According to HSE06, the V$_{\mathrm{Si}}$-C$_{\mathrm{Si}}$ complex in Si (charge -1, spin 1/2, about Cs symmetry, nucleus: Si with 3 Si at 2.33 to 2.34 Å, with the most spin) has a net spin on the atom (in its Voronoi cell) of 0.546 electrons, a net s spin on the atom (in its PAW sphere) of 0.036 electrons, a net p spin on the atom (in its PAW sphere) of 0.180 electrons and a net d spin on the atom (in its PAW sphere) of -0.002 electrons.